Computed values

Crystal  Symmetry  System  Theory  Remark  ω_harm [1/cm]
monoclinic hafnium oxide  P21/c, monoclinic  pair made of substitutional magnesium on the hafnium site and substitutional nitrogen on the oxygen site (MgHf–NO), charge 0, at a 3-fold site of O, C1 symmetry, local vibrational mode: the only one, mainly a stretch of O-N  RPBE at r2SCAN's lattice  its lab check passed, but had no case like this  1021